First-principles data

## [Ni(H2NSO3)(H2O)5]⁺ cation in water, octahedral, triplet, ligand bound by 1 amide N; ligand, in any protonation state: sulfamate
B3LYP-D4/C-PCM with no outer waters results
remark: a structure keeps a stray imaginary mode
bond length from Ni to the ligand's amide N: 2.145 Å
shortest Ni–O(water) distance: 2.082 angstrom
longest Ni–OH2 bond length: 2.098 angstrom